At the AM05 level, HfTiMo2N2 in Imma (remark: doubtful: it includes the strain energy of another functional's geometry) shows an energy of mixing from HfMoN and TiMoN in the P4/nmm structure of 17.72 meV/atom.